Simulation summary

Within r2SCAN, Ru2MoSi(110) surface (space group P4/mmm) (8.1 Å film) is found to have a surface energy γ of 2.56 J/m^2.

The (110) surface of Ti3AlO (space group Cmcm) (11.6 Å film) was studied in LDA (remark: doubtful: it includes the strain energy of another functional's geometry), where its surface energy γ equals 2.42 J/m^2.

lutetium(III) telluride(001) surface (space group Fddd) (6.3 Å film) was studied in PBEsol, where its surface energy γ equals 0.49 J/m^2.

Within PBEsol+U, the (010) surface of La2MnNiO6 (space group P21/c) (10.8 Å film) (remark: doubtful: it includes the strain energy of another functional's geometry) is found to have a surface energy γ of 1.53 J/m^2.